Calculated properties

Q: What does GGA-PBEsol give for HfZrGa (P4/nmm, tetragonal)?
A: The lowest optical phonon at the zone centre (negative if imaginary) is 76.60 cm⁻¹.

Task: estimate the SevenNet-l3i5 (machine-learned potential) result for Al$_2$GeS (I$\bar{4}$2d, tetragonal) (-1% biaxial strain in the (110) plane).
Answer: lowest optical phonon at the zone centre (negative if imaginary) 84.62 cm⁻¹

Q: What does SevenNet-l3i5 (machine-learned potential) give for Be$_2$CdZn$_2$Te$_5$ (R3m, rhombohedral)?
A: The lowest optical phonon at the zone centre (negative if imaginary) is 25.94 cm⁻¹.

Q: What does SG4 give for AlP (P4$_2$/mnm, tetragonal) (+3% biaxial strain in the (100) plane, other dimensions held)?
A: The lowest optical phonon at the zone centre (negative if imaginary) is 61.79 cm⁻¹, the mean electronic relative permittivity is 8.258 and the long-wavelength refractive index (mean over directions) is 2.874.
In experiments on unstrained AlP (sphalerite, F-43m), the electronic permittivity is 7.5 (derived from refractive index measurements). In experiments on unstrained AlP (zincblende, F-43m), the refractive index is 3 (at 500 nm).

Q: What does EAM (force field) give for Ta$_6$NiPt$_3$ (Amm2, orthorhombic) (+0.75% biaxial strain in the (100) plane)?
A: The lowest optical phonon at the zone centre (negative if imaginary) is 39.50 cm⁻¹.

Q: What does DFT-LDA give for CsInRuH$_6$ (P312, trigonal)?
A: The lowest optical phonon at the zone centre (negative if imaginary) is 37.65 cm⁻¹, the mean electronic relative permittivity is 4.926, the long-wavelength refractive index (mean over directions) is 2.220 and the birefringence (extraordinary less ordinary index) is -0.398.

Q: What does DFT-LDA give for PbGe2F6 (C2/m)?
A: The lowest optical phonon at the zone centre (negative if imaginary) is -63.48 cm⁻¹.

Q: What does GGA-PBEsol give for Ca4Au4BiSb3 (P-43m) (on the lattice of Sr4Au4BiSb3)?
A: The lowest optical phonon at the zone centre (negative if imaginary) is 41.70 cm⁻¹.

Task: estimate the BEEF-vdW result for ordered InAs$_{0.4}$Sb$_{0.6}$ (R3m, rhombohedral).
Answer: lowest optical phonon at the zone centre (negative if imaginary) 24.82 cm⁻¹

Q: What does SevenNet-l3i5 (machine-learned potential) give for HfV$_2$N (P4/nmm, tetragonal) (on the lattice of TiV2N)?
A: The lowest optical phonon at the zone centre (negative if imaginary) is 90.50 cm⁻¹.

Task: estimate the Stillinger-Weber (force field) result for ordered ZnS$_{0.4}$Se$_{0.2}$Te$_{0.4}$ (Cm, monoclinic) (-2% biaxial strain in the (001) plane).
Answer: lowest optical phonon at the zone centre (negative if imaginary) 71.73 cm⁻¹

Task: estimate the r²SCAN result for ordered Mg$_{0.4}$Cd$_{0.6}$S$_{0.2}$Se$_{0.8}$ (R3m, rhombohedral) (-1.5% biaxial strain in the (0001) plane).
Answer: lowest optical phonon at the zone centre (negative if imaginary) 25.13 cm⁻¹, mean electronic relative permittivity 5.335 and long-wavelength refractive index (mean over directions) 2.310

Task: estimate the rVV10 result for MnS$_2$ (R$\bar{3}$m, rhombohedral) (+3.6% biaxial strain in the (0001) plane).
Answer: lowest optical phonon at the zone centre (negative if imaginary) 237.2 cm⁻¹

Task: estimate the PET-OMat-S+D3(BJ) (machine-learned potential) result for ordered In$_{0.5}$Ga$_{0.5}$SeI (Cm, monoclinic) (+1.5% biaxial strain in the (010) plane).
Answer: lowest optical phonon at the zone centre (negative if imaginary) 26.69 cm⁻¹

Task: estimate the r²SCAN result for ordered CaSi$_{1.5}$Ge$_{0.5}$O$_5$ (P$\bar{1}$, triclinic).
Answer: lowest optical phonon at the zone centre (negative if imaginary) 106.8 cm⁻¹, mean electronic relative permittivity 3.177 and long-wavelength refractive index (mean over directions) 1.782

Q: What does HISS give for ScRhNiZn (F$\bar{4}$3m, cubic)?
A: The lowest optical phonon at the zone centre (negative if imaginary) is 172.4 cm⁻¹.